amorphous In-Zn-O with In:Zn = 1:5, Zn atom (bonded to 3 O; to 5 O without the defect; 3.19 Å from the defect) at an O vacancy holding one H (charge +1; as H on metal; the missing O was bonded to 1 In and 3 Zn; nearest metals In at 2.0 Å, Zn at 2.1 Å, Zn at 2.3 Å, Zn at 3.1 Å and Zn at 3.2 Å) by HSE06 on r²SCAN geometries (remark: such values missed their lab check; a learned potential made the glass) => ⁶⁷Zn quadrupole coupling C_Q (eQV_zz/h) 53.8 MHz
amorphous Ga-Zn-O with Ga:Zn = 1:1, Zn atom (bonded to 5 O at 2.02 to 2.18 Å), non-defective cell, melt-quench realization 8 by LAK on r²SCAN geometries (remark: such values missed their lab check; a learned potential made the glass) => ⁶⁷Zn quadrupole coupling C_Q (eQV_zz/h) 15.3 MHz
amorphous Ga-Zn-O with Ga:Zn = 1:2, Zn atom (bonded to 4 O; 3.29 Å from the defect) at an O vacancy holding one H (charge +1; as H on metal; the missing O was bonded to 3 Ga; nearest metals Ga at 1.8 Å, Ga at 1.9 Å, Ga at 2.5 Å, Zn at 3.4 Å and Zn at 3.6 Å) by r²SCAN (remark: such values missed their lab check; a learned potential made the glass; includes a lasting rearrangement of the glass) => ⁶⁷Zn quadrupole coupling C_Q (eQV_zz/h) -16.5 MHz, η_Q 0.55
amorphous Ga-Zn-O with Ga:Zn = 1:5, Zn atom (bonded to 4 O; 2.40 Å from the defect) at interstitial H (charge +1; as a hydroxyl; nearest metals Zn at 2.4 Å, Zn at 2.5 Å, Zn at 2.5 Å, Zn at 2.6 Å and Zn at 2.8 Å) by LAK on r²SCAN geometries (remark: such values missed their lab check; a learned potential made the glass; includes a lasting rearrangement of the glass) => ⁶⁷Zn quadrupole coupling C_Q (eQV_zz/h) 28.9 MHz
amorphous In-Zn-O with In:Zn = 1:2, Zn atom (with a share of the trapped electrons; neighbours O at 1.98, 2.03 and 2.19 Å; nearest metal Zn at 2.60 Å; 1.46 Å from the defect) at an O vacancy with one H 2.9 Å away (charge -1; as H on metal; the missing O was bonded to 4 Zn; the metals nearest to the vacant site are Zn at 1.5 Å, Zn at 1.6 Å, Zn at 1.8 Å, Zn at 2.3 Å and Zn at 3.2 Å) by HSE06 on r²SCAN geometries (remark: such values missed their lab check; a learned potential made the glass; it may ionize in a larger cell; metals trap two of the electrons, and in HSE06 such forms are almost never as stable as charge +1; the sign means little, as η is near 1) => ⁶⁷Zn quadrupole coupling C_Q (eQV_zz/h) -16.1 MHz, η_Q 0.98
amorphous InGaZnO4 cooled from the melt at 3 K/ps, Zn atom (bonded to 5 O; 3.53 Å from the defect) at an O vacancy holding one H (charge +1; as H on metal; the missing O was bonded to 2 In and 2 Zn; nearest metals Zn at 1.9 Å, In at 2.0 Å, Zn at 2.3 Å, In at 2.4 Å and Ga at 3.4 Å) by HSE06 on r²SCAN geometries (remark: such values missed their lab check; a learned potential made the glass) => ⁶⁷Zn quadrupole coupling C_Q (eQV_zz/h) 17.9 MHz
non-crystalline In–Ga–Zn oxide with [In]:[Ga]:[Zn] = 5:1:6, Zn atom (bonded to 4 O and 1 H; to 4 O without the defect; 1.79 Å from the defect) at interstitial H (charge -1; as H on metal; nearest metals Zn at 1.7 Å, Zn at 1.8 Å, Zn at 2.9 Å, Zn at 2.9 Å and In at 3.1 Å) by HSE06 on r²SCAN geometries (remark: such values missed their lab check; a learned potential made the glass; usually not the lowest form at this charge) => ⁶⁷Zn quadrupole coupling C_Q (eQV_zz/h) 17.9 MHz
amorphous In-Zn-O with In:Zn = 1:3, Zn atom (bonded to 4 O; 4.00 Å from the defect) at interstitial H (charge -1; as H on metal; nearest metals Zn at 1.6 Å, Zn at 2.4 Å, Zn at 2.4 Å, Zn at 2.7 Å and Zn at 3.2 Å) by LAK on r²SCAN geometries (remark: such values missed their lab check; a learned potential made the glass; usually not the lowest form at this charge; includes a lasting rearrangement of the glass; the sign means little, as η is near 1) => ⁶⁷Zn quadrupole coupling C_Q (eQV_zz/h) 12.1 MHz
amorphous In-Ga-Zn oxide (In:Ga:Zn = 1:2:1), Zn atom (bonded to 5 O; to 4 O without the defect; 2.63 Å from the defect) at interstitial H (charge +1; as a hydroxyl; nearest metals Ga at 2.4 Å, Ga at 2.4 Å, Zn at 2.6 Å, Zn at 2.7 Å and In at 2.8 Å) by r²SCAN (remark: such values missed their lab check; a learned potential made the glass) => ⁶⁷Zn quadrupole coupling C_Q (eQV_zz/h) -35.4 MHz, η_Q 0.16
non-crystalline In–Ga–Zn oxide with [In]:[Ga]:[Zn] = 1:1:2, Zn atom (bonded to 4 O; 3.06 Å from the defect) at an O vacancy (charge +2; the missing O was bonded to 2 Ga and 1 Zn; nearest metals Zn at 2.6 Å, Ga at 2.9 Å, Ga at 3.0 Å, Zn at 3.1 Å and Zn at 3.2 Å) by LAK on r²SCAN geometries (remark: such values missed their lab check; a learned potential made the glass; includes a lasting rearrangement of the glass) => ⁶⁷Zn quadrupole coupling C_Q (eQV_zz/h) -15.0 MHz
non-crystalline In–Ga–Zn oxide with [In]:[Ga]:[Zn] = 1:3:6, Zn atom (bonded to 4 O; 3.97 Å from the defect) at an O vacancy holding one H (charge -1; as H on metal; the missing O was bonded to 1 Ga and 3 Zn; nearest metals Zn at 1.5 Å, Ga at 1.7 Å, Zn at 2.0 Å, Zn at 2.3 Å and Ga at 3.4 Å) by LAK on r²SCAN geometries (remark: such values missed their lab check; a learned potential made the glass; metals trap two of the electrons, and in HSE06 such forms are almost never as stable as charge +1) => ⁶⁷Zn quadrupole coupling C_Q (eQV_zz/h) 23.9 MHz
non-crystalline In–Ga–Zn oxide with [In]:[Ga]:[Zn] = 2:1:1, Zn atom (bonded to 5 O at 1.93 to 2.26 Å), non-defective cell, melt-quench realization 8 by LAK on r²SCAN geometries (remark: such values missed their lab check; a learned potential made the glass) => ⁶⁷Zn quadrupole coupling C_Q (eQV_zz/h) 30.3 MHz
amorphous In-Ga-Zn oxide (In:Ga:Zn = 5:1:3), Zn atom (bonded to 4 O and 1 H; to 4 O without the defect; 1.98 Å from the defect) at an O vacancy with one H 2.4 Å away (charge -1; as H on metal; the missing O was bonded to 2 In, 1 Ga and 1 Zn; the metals nearest to the vacant site are In at 1.5 Å, In at 1.8 Å, Zn at 2.6 Å, Ga at 2.9 Å and Zn at 3.7 Å) by r²SCAN (remark: such values missed their lab check; a learned potential made the glass; it may ionize in a larger cell; metals trap two of the electrons, and in HSE06 such forms are almost never as stable as charge +1; the sign means little, as η is near 1) => ⁶⁷Zn quadrupole coupling C_Q (eQV_zz/h) 10.7 MHz, η_Q 0.94
non-crystalline In–Ga–Zn oxide with [In]:[Ga]:[Zn] = 2:1:3, Zn atom (bonded to 5 O; 3.26 Å from the defect) at an O vacancy (charge 0; the missing O was bonded to 2 In and 1 Zn; nearest metals Zn at 1.3 Å, In at 2.1 Å, In at 2.2 Å, Ga at 2.9 Å and Ga at 3.0 Å) by r²SCAN (remark: such values missed their lab check; a learned potential made the glass) => ⁶⁷Zn quadrupole coupling C_Q (eQV_zz/h) 28.4 MHz, η_Q 0.52